{"formula": "Fe₄CoPt₃", "sg": "C2/m, #12", "xc": "r2SCAN+rVV10", "DOS within ~0.4 eV of E_F [states/eV per atom]": 0.709, "spin polarization ratio near the Fermi energy [%]": -65.79, "largest local magnetic moment (spin contribution) [μB]": 3.233}
{"formula": "Mg5Au6Ga", "sg": "Immm", "xc": "GGA-PBEsol", "DOS within ~0.4 eV of E_F [states/eV per atom]": 0.277}
{"formula": "Sc₅Ir₃", "sg": "P-1, #2", "case": "neutral hydrogen at an interstitial site (Hᵢ), 32-atom supercell", "xc": "GGA-PBEsol", "DOS within ~0.4 eV of E_F [states/eV per atom]": 0.737}
{"formula": "Ti4NbAl5", "sg": "Cm", "case": "Pb substituting for Al (next to 6 Al, 2 Nb and 4 Ti), 1 in 15", "xc": "GGA-PBEsol", "DOS within ~0.4 eV of E_F [states/eV per atom]": 0.753}
{"formula": "Y₂GaSi₂", "sg": "P4/mbm, #127", "case": "tin-on-gallium substitution (SnGa), 1-in-6 replacement", "xc": "GGA-PBEsol", "DOS within ~0.4 eV of E_F [states/eV per atom]": 0.375}
{"formula": "TiFeP", "sg": "P-62m, #189", "case": "selenium-on-phosphorus substitution (SeP) (next to 3 Fe and 6 Ti), 1-in-9 replacement", "xc": "DFT-LDA", "DOS within ~0.4 eV of E_F [states/eV per atom]": 0.797}
{"formula": "CaMgAg₄", "sg": "F-43m, #216", "xc": "DFT-LDA", "DOS within ~0.4 eV of E_F [states/eV per atom]": 0.483}
{"formula": "LaIrIn₄", "sg": "Pmma, #51", "case": "neutral iridium vacancy (VIr), 24-atom supercell", "xc": "r²SCAN", "remark": "doubtful: the average over energy may be far from the value at the Fermi level itself, and can even change the other way", "DOS within ~0.4 eV of E_F [states/eV per atom]": 0.388}
{"formula": "VNiP", "sg": "P-62m, #189", "case": "neutral nickel vacancy (Vac(Ni)), 27-atom supercell", "xc": "SCAN+rVV10", "DOS within ~0.4 eV of E_F [states/eV per atom]": 0.853}
{"formula": "Ca₂MgCu₄Ga₃", "sg": "C222, #21", "xc": "r²SCAN", "DOS within ~0.4 eV of E_F [states/eV per atom]": 0.442}
{"formula": "UIrGa₅", "sg": "P4/mmm, #123", "xc": "GGA-PBEsol", "DOS within ~0.4 eV of E_F [states/eV per atom]": 0.848}
{"formula": "Mg₁₅Y", "sg": "P-6m2, #187", "case": "zinc-on-magnesium substitution (ZnMg) (site 5 of 5), 1-in-30 replacement", "xc": "r²SCAN", "DOS within ~0.4 eV of E_F [states/eV per atom]": 0.443}
{"formula": "Hf2TiMoSi2", "sg": "P21/m", "xc": "r²SCAN", "DOS within ~0.4 eV of E_F [states/eV per atom]": 0.595}
{"formula": "Pb₂CuO₃", "sg": "Immm, #71", "xc": "revTPSS", "DOS within ~0.4 eV of E_F [states/eV per atom]": 0.171}
{"formula": "L12 TaRh₃", "xc": "HSE", "DOS within ~0.4 eV of E_F [states/eV per atom]": 0.376}
{"formula": "ordered LaPd₂Ga₁.₅Al₀.₅", "sg": "C222, #21", "case": "platinum-on-palladium substitution (PtPd) (site 1 of 3), 1-in-12 replacement", "xc": "r²SCAN", "DOS within ~0.4 eV of E_F [states/eV per atom]": 0.607}
{"formula": "Rh₂Pd", "sg": "P-3m1, #164", "case": "gold-on-palladium substitution (AuPd), 1-in-9 replacement", "xc": "r2SCAN+SOC", "DOS within ~0.4 eV of E_F [states/eV per atom]": 1.518}
{"formula": "Rh₄Pt", "sg": "I4/m, #87", "case": "neutral rhodium vacancy (VRh), 30-atom supercell", "xc": "HSEsol", "DOS within ~0.4 eV of E_F [states/eV per atom]": 0.972}
{"formula": "Ta₂Ru₅Co", "sg": "P4/mmm, #123", "xc": "HSE", "DOS within ~0.4 eV of E_F [states/eV per atom]": 0.832, "Hill shear modulus [GPa]": 123.8, "Hill-averaged Young's modulus [GPa]": 327.1, "C11 [GPa]": 388.0, "C12 [GPa]": 250.0, "C13 [GPa]": 270.6}
{"formula": "HfV₃O₈", "sg": "Pmmm, #47", "xc": "HSE", "DOS within ~0.4 eV of E_F [states/eV per atom]": 0.000, "largest local magnetic moment (spin contribution) [μB]": 0.930}
{"formula": "La4Pt3Au", "sg": "Pmm2", "xc": "GGA-PBEsol", "DOS within ~0.4 eV of E_F [states/eV per atom]": 0.755}
{"formula": "Ni₃In", "sg": "P6₃/mmc, #194", "case": "cobalt-on-nickel substitution (CoNi), 1-in-18 replacement", "xc": "SOGGA", "DOS within ~0.4 eV of E_F [states/eV per atom]": 1.159, "spin polarization ratio near the Fermi energy [%]": -26.19, "M_tot per cell [μB]": 4.241, "largest local magnetic moment (spin contribution) [μB]": 1.397}
{"formula": "Y₄SiSeS₂", "sg": "P2/m, #10", "case": "neutral sulfur vacancy (VS) (site 2 of 2), 32-atom supercell", "xc": "r²SCAN", "DOS within ~0.4 eV of E_F [states/eV per atom]": 0.337}
{"formula": "Nb4NiInC2", "sg": "P-6m2", "case": "Fe substituting for Ni, 1 in 4", "xc": "GGA-PBEsol", "DOS within ~0.4 eV of E_F [states/eV per atom]": 0.519, "spin polarization ratio near the Fermi energy [%]": -1.48, "largest local magnetic moment (spin contribution) [μB]": 0.995}
{"formula": "SrCo₃Rh₂P₂", "sg": "Cm, #8", "xc": "r²SCAN", "DOS within ~0.4 eV of E_F [states/eV per atom]": 0.875, "Hill shear modulus [GPa]": 75.57, "Hill-averaged Young's modulus [GPa]": 193.8, "mixing energy relative to SrRh₅P₂ and SrCo₅P₂ in the Immm structure [meV atom⁻¹]": 9.884, "Poisson's ratio (Voigt–Reuss–Hill average)": 0.282, "longitudinal sound speed in the polycrystalline material [km/s]": 5.676}
{"formula": "Ti₆IrNi", "sg": "Pm-3, #200", "xc": "GGA-PBEsol", "DOS within ~0.4 eV of E_F [states/eV per atom]": 1.288}
{"formula": "MgTaRuCo", "sg": "F-43m, #216", "xc": "TM", "DOS within ~0.4 eV of E_F [states/eV per atom]": 0.265}
{"formula": "ordered In₀.₅Ga₁.₅NAs", "sg": "Pm, #6", "case": "neutral arsenic on the nitrogen site (AsN) (next to 3 Ga and 1 In), 32-atom supercell", "xc": "r²SCAN", "DOS within ~0.4 eV of E_F [states/eV per atom]": 0.066}
{"formula": "Ni₅SiSe₂", "sg": "I4/mmm, #139", "xc": "SG4", "DOS within ~0.4 eV of E_F [states/eV per atom]": 0.561}
{"formula": "W5MoAl2", "sg": "P-4m2", "case": "Sn substituting for Al, 1 in 8", "xc": "DFT-LDA", "DOS within ~0.4 eV of E_F [states/eV per atom]": 0.426}
{"formula": "A15 Nb₃Ge", "sg": "Pm-3n, #223", "xc": "GGA-PBEsol", "DOS within ~0.4 eV of E_F [states/eV per atom]": 1.106}
{"formula": "Ta6Nb2CN3", "sg": "P2/m", "case": "Mo substituting for Nb, 1 in 4", "xc": "rev-vdW-DF2", "DOS within ~0.4 eV of E_F [states/eV per atom]": 0.410}